DFT results

| formula | symmetry | theory | remark | ΔH_mix relative to FeCoNi (P3m1) and PdCoNi (P3m1) [meV/atom] |
|---|---|---|---|---|
| FePd2Co3Ni3 | P31m | LDA | doubtful: it includes the strain energy of another functional's geometry | -16.50 |
| Fe2PdCo3Ni3 | P31m | optB88-vdW | doubtful: it includes the strain energy of another functional's geometry | -2.818 |